{"compound": "copper(I) oxide", "space_group": "Pn-3m, no. 224", "system": "Cl(O), total magnetic moment 1 μB for q = 0 and 0 μB for q = -1, metastable configuration at q = 0", "method": "r2SCAN", "remark": "it has rearranged away from the named sites; one charge is never the lowest (negative U); such barriers missed their lab check, and real ones can be far lower", "classical capture barrier from the configuration-coordinate curves (electron capture at charge 0) [eV]": 0.60, "Marcus capture barrier (electron capture at charge 0) [eV]": 0.40, "Marcus capture barrier (hole capture at charge -1) [eV]": 0.13}
{"compound": "pristine GaAs (110) facet", "system": "surface As atom (bonded to 3 Ga, and to Pt of the adsorbate; 0.2 Å below the adsorbate-free surface's top heavy atom) beside intact adsorbed Pt(MeCp)Me3, adsorbed at a surface density of 0.74 × 10¹⁴ per cm²", "method": "HSE06 ΔSCF on r²SCAN+rVV10 geometries", "remark": "its lab check passed, but had no case like this; partly dissociated, with a bond stretched by over 18%; its calibration, in a metal, may not carry over", "core-level As 3d5/2 binding energy (from the vacuum level of the adsorbate-free surface, calibrated to one measured line) [eV]": 45.82}
{"compound": "reconstructed amorphous SiO₂ with F", "system": "one impact of a neutral 35 eV Ar atom, impacting along the normal, in-plane distances 0.56 Å from F (1.4 Å below the top) and 0.92 Å from Si (2.3 Å below the top), at 0 K, when the force on the projectile peaks", "method": "r²SCAN molecular dynamics", "remark": "the slab is thin for this impact; one trajectory, not a mean; a learned potential made the glass", "depth of the projectile (below the host's highest atom, negative above it) [Å]": 0.25}
{"compound": "a-InGaO (In:Ga = 2:1)", "system": "O atom (bonded to 2 In and 1 Ga; 3.21 Å from the defect) at interstitial H (charge -1; as a hydroxyl; nearest metals Ga at 2.3 Å, In at 2.4 Å, In at 2.5 Å, In at 2.7 Å and In at 2.8 Å)", "method": "r2SCAN", "remark": "not checked against measurements; a learned potential made the glass; it may ionize in a larger cell; metals trap two of the electrons, and in HSE06 such forms are almost never as stable as charge +1; without the cell's charged background, about 0.2 eV higher per unit of positive charge; with the core hole its sign may differ", "initial-state O 1s binding-energy shift (relative to its element's mean in the defect-free film) [eV]": -0.17, "initial-state O 1s binding-energy shift (relative to the same atom without the defect) [eV]": 0.02}
{"compound": "reaction CoCp(CO)2* → CoCp(CO)* + CO* on Si-terminated CoSi2(111) precovered with 8.1 Cl per nm²", "system": "1.49 nm² of surface per periodic cell", "method": "RPBE//rev-vdW-DF2", "remark": "the surface itself rearranges; it binds differently on the clean surface", "energy of the transition state less that on the clean surface, both relative to the gas [eV]": 0.77}
{"compound": "H interstitial in amorphous In-Si-Zn-O (In:Si:Zn = 3:1:2)", "system": "mean across sites", "method": "HISS", "remark": "a learned potential made the glass; not checked against measurements", "transition level below conduction band (+1/-1, counting only the hydride at -1) [eV]": -0.44}
{"compound": "a free-standing (110) film of 12 cation layers cut from tetragonal (P42/nmc) Hf0.5Zr0.5O2", "system": "indexed on a 3.6 × 3.6 × 5.2 Å cell, Hf and Zr in alternate planes, bare", "method": "r²SCAN+rVV10", "remark": "not checked against measurements; it may have no barrier to the lower form; only metastable", "mean cation Bader charge in cation layer 1 (counted from the surface, mean of both faces) [e]": 2.60, "mean cation Bader charge in cation layer 2 (counted from the surface, mean of both faces) [e]": 2.66, "mean cation Bader charge in cation layer 3 (counted from the surface, mean of both faces) [e]": 2.67, "mean cation Bader charge in cation layer 4 (counted from the surface, mean of both faces) [e]": 2.67, "mean cation Bader charge in cation layer 5 (counted from the surface, mean of both faces) [e]": 2.68, "mean cation Bader charge in cation layer 6 (counted from the surface, mean of both faces) [e]": 2.67}
{"compound": "vacuum-separated ZrO₂ (111) slab containing 6 cation layers and constructed from the monoclinic structure (space group P21/c)", "system": "clean, 1 La-for-Zr substitution and 1 H interstitial per surface cell of 49 Å², dopants in the outermost cation layer", "method": "LDA on r²SCAN+rVV10 geometries", "remark": "not checked against measurements", "solution energy (taking up hexagonal La2O3 and H2O and giving off monoclinic ZrO2) [eV per La]": -1.997, "change on doping in the vacuum-level step (face near the dopants minus far face) [eV]": -0.98}
{"compound": "hydroxylated m-HfO₂(-111) (2.3 terminal OH and 2.3 μ-OH per nm²)", "system": "band of the rock of CH3 bonded to C (mixed with the twist of CH2 bonded to Al and C; the higher in wavenumber of 2 such; one mode per cell) at the reacting site after the step O-H* + AlEt3 → O-AlEt2* + C2H6, cell covering 1.3 square nanometres", "method": "rev-vdW-DF2", "remark": "such values missed their lab check in r2SCAN+rVV10; the product may have lower forms", "harmonic wavenumber [cm-1]": 1166}
{"compound": "silicon (100) (clean p(2×2) buckled-dimer starting surface, added fluorine coverage 13.5 nm⁻²)", "system": "one impact of a neutral 15 eV Ar atom, θi = 0°, aimed at a spot 0.1 Å from the highest-lying Si atom, trajectory line 1.30 Å from F lying 0.8 Å above the top and 1.50 Å from F lying 0.6 Å above the top, T = 0 K, depth counted down from the host's highest atom, negative above it", "method": "r²SCAN molecular dynamics", "remark": "the total energy wasn't well conserved; one trajectory, not a mean", "gain in potential energy (at 75.4 fs) [eV]": 8.56, "gain in potential energy (at 96.4 fs) [eV]": 8.18, "gain in potential energy (at 117.4 fs) [eV]": 8.12, "gain in potential energy (at 158.2 fs) [eV]": 8.20, "gain in potential energy (at 280.3 fs) [eV]": 6.07}
{"compound": "wurtzite gallium(III) nitride", "space_group": "P6₃mc, no. 186", "system": "Cd(Ga), charge 0, spin 1/2, about Cs symmetry, nucleus: Ga with 4 N at 1.91 to 1.95 Å, 4.77 Å from the atom with the most spin, mean of 2 alike", "method": "r²SCAN on HSE06 geometries", "remark": "the isotropic part lacks core polarization; in a test radical the isotropic part was over 25% off the all-electron value", "isotropic ⁶⁹Ga hyperfine coupling a [MHz]": -16.2, "axial ⁶⁹Ga hyperfine coupling b (A∥ = a + 2b) [MHz]": 0.82}
{"compound": "Ir(100) + 10.2 F/nm² (adsorbed on the bare surface)", "system": "removal of one surface atom as Ir(g), simulation cell with a 1.18 nm² cross-section parallel to the surface", "method": "RPBE//r²SCAN+rVV10", "remark": "not checked against measurements; an upper bound", "removal energy (at the easiest site found, with any ligands taken from the surface) [eV]": 6.09}
{"compound": "As-substituted ZnO (P63mc, Zn-site dopant fraction 1.39%, dopant density 5.9×10²⁰ cm⁻³)", "system": "periodic array of neutral dopants, undoped r2SCAN lattice, site symmetry m, no SOC", "method": "TASK on r²SCAN geometries", "remark": "not checked against measurements; another form is close in energy, and other methods may prefer it", "Fermi level above the conduction band edge [eV]": 0.716}
{"compound": "a-InZnO (In:Zn = 1:5)", "system": "Zn atom (bonded to 4 O; to 5 O without the defect; 3.79 Å from the defect) at interstitial H (charge -1; as a hydroxyl; nearest metals Zn at 2.5 Å, Zn at 2.5 Å, Zn at 2.5 Å, Zn at 2.6 Å and Zn at 3.1 Å)", "method": "HSE06 on r²SCAN geometries", "remark": "such values missed their lab check; a learned potential made the glass; it may ionize in a larger cell; metals trap two of the electrons, and in HSE06 such forms are almost never as stable as charge +1", "quadrupole coupling C_Q of ⁶⁷Zn [MHz]": -23.4}
{"compound": "gas-phase MoOF₄ + TiCl₄ ligand-exchange product complex before dissociation into MoOClF₃ and TiCl₃F", "system": "singlet spin state", "method": "PW6B95-D3(BJ)//ωB97X-D3(BJ)", "remark": "not checked against measurements", "enthalpy at 298 K relative to the separated reactants [kJ/mol]": -47.3}
{"compound": "SiH₃N(CH₃)₂* → SiH₂N(CH₃)₂* + H* on NbSi₂(10-12), Si-terminated, 3.9 CH₃O nm⁻² precoverage", "system": "1.53 nm² of surface per periodic cell", "method": "r²SCAN+rVV10//rev-vdW-DF2", "remark": "the same calculation in rev-vdW-DF2 missed its lab check on clean surfaces' barriers; the layer rearranges into a higher form than its reference, and a lower one may exist", "energy of the transition state relative to the gas-phase reactant [eV]": -1.14, "energy of the transition state less that on the clean surface, both relative to the gas [eV]": 0.64}